Calculated properties

HISS run on wurtzite AlN (space group P63mc), Sr on Al's site, net spin 3 μB at charge +2 and 2 μB at charge +1, in a metastable form at charge +1 (remark: the spin is unsure; this method missed its lab check) finished: (+1/+2) thermodynamic transition level above the valence band edge = 0.68 eV, (+1/+2) thermodynamic transition level below the conduction band edge = 5.93 eV
r²SCAN+rVV10//rev-vdW-DF2 run on Al(acac)(CH₃)/Ni₂Al₃(10-11) (Al-terminated), acac: acetylacetonate (remark: the same calculation in rev-vdW-DF2 missed its lab check) finished: formation energy taking Al(s), CH₄(g), H₂O(g) and H₂(g) as the reference states = 2.36 eV